Formula & Space group & Functional & Result \\
\hline
Ce2Pd3Ge5 & Ibam & r2SCAN & electrons per atom (filled shells, Ce 5d) 2.2; band centre from the Fermi level (filled shells, Ce 5d) -2.83 eV; electrons per atom (filled shells, Ce 4f) 1.2; band centre from the Fermi level (filled shells, Ce 4f) -0.46 eV; electrons per atom (filled shells, Pd 4d) 9.2; band centre from the Fermi level (filled shells, Pd 4d) -3.94 eV \\
PdNiMg$_2$ & No. 123 & r2SCAN & electrons per atom (filled shells, Ni 3d) 9.1; band centre from the Fermi level (filled shells, Ni 3d) -1.50 eV; electrons per atom (filled shells, Pd 4d) 9.6; band centre from the Fermi level (filled shells, Pd 4d) -3.55 eV \\
ZnNi$_{12}$As$_3$ & No. 123 & r2SCAN & electrons per atom (filled shells, As 4p) 3.7; band centre from the Fermi level (filled shells, As 4p) -5.96 eV \\
Mo$_2$LaKO$_8$ & No. 164 & r2SCAN & electrons per atom (filled shells, Mo 4d) 3.4; band centre from the valence band top (filled shells, Mo 4d) -3.08 eV; electrons per atom (filled shells, O 2p) 4.7; band centre from the valence band top (filled shells, O 2p) -1.39 eV \\
Rb2NbBr6 & I4/mmm & r2SCAN+rVV10 & electrons per atom (filled shells, Rb 4p) 6.0; band centre from the valence band top (filled shells, Rb 4p) -10.90 eV; electrons per atom (filled shells, Nb 4d) 3.7; electrons per atom (filled shells, Br 4p) 5.4; band centre from the valence band top (filled shells, Br 4p) -3.08 eV \\
C$_{24}$H$_{28}$Co$_2$ & No. 2 & r2SCAN+rVV10 & electrons per atom (filled shells, Co 3d) 7.6; band centre from the valence band top (filled shells, Co 3d) -1.97 eV; electrons per atom (filled shells, C 2p) 3.1; band centre from the valence band top (filled shells, C 2p) -6.98 eV; electrons per atom (filled shells, H 1s) 0.6; band centre from the valence band top (filled shells, H 1s) -7.32 eV \\
GaCo$_2$Ge & No. 123 & r2SCAN & electrons per atom (filled shells, Ge 4s) 1.3; band centre from the Fermi level (filled shells, Ge 4s) -9.95 eV; electrons per atom (filled shells, Ge 4p) 2.9; band centre from the Fermi level (filled shells, Ge 4p) -5.06 eV \\
CoYLa$_3$ & No. 12 & r2SCAN & electrons per atom (filled shells, La 5d) 2.4; band centre from the Fermi level (filled shells, La 5d) -1.29 eV; electrons per atom (filled shells, La 4f) 0.2; band centre from the Fermi level (filled shells, La 4f) -1.23 eV; electrons per atom (filled shells, Y 4d) 1.7; band centre from the Fermi level (filled shells, Y 4d) -1.21 eV \\
Mo$_2$VTiO$_6$ & No. 146 & r2SCAN+U & electrons per atom (filled shells, O 2p) 5.0; band centre from the valence band top (filled shells, O 2p) -5.12 eV \\
CoLiFr$_2$F$_6$ & No. 12 & r2SCAN+U & electrons per atom (filled shells, Co 3d) 6.6; band centre from the valence band top (filled shells, Co 3d) -4.37 eV; electrons per atom (filled shells, F 2p) 5.7; band centre from the valence band top (filled shells, F 2p) -1.91 eV \\
C$_{24}$H$_{27}$N$_3$O$_8$SZn & No. 1 & r2SCAN+rVV10 & electrons per atom (filled shells, N 2p) 3.7; band centre from the valence band top (filled shells, N 2p) -4.28 eV; electrons per atom (filled shells, H 1s) 0.6; band centre from the valence band top (filled shells, H 1s) -5.46 eV; electrons per atom (filled shells, Zn 3d) 10; band centre from the valence band top (filled shells, Zn 3d) -3.98 eV \\
Ga$_3$CoTi$_{12}$ & No. 25 & r2SCAN & electrons per atom (filled shells, Ti 3d) 3.0; band centre from the Fermi level (filled shells, Ti 3d) -1.32 eV; electrons per atom (filled shells, Co 3d) 7.7; band centre from the Fermi level (filled shells, Co 3d) -2.16 eV; electrons per atom (filled shells, Ga 4s) 1.2; band centre from the Fermi level (filled shells, Ga 4s) -7.01 eV \\